First-principles data

SrPdAuZn (#160) by DFT (r2SCAN) -> average Bader charge of Sr 1.42 e, average Bader charge of Pd -0.76 e, average Bader charge of Au -0.94 e, average Bader charge of Zn 0.29 e
AuGeSiP3 (Cm) by DFT (r2SCAN) -> Fermi-level density of states g(E_F) in the presence of SOC 0.09 per eV per atom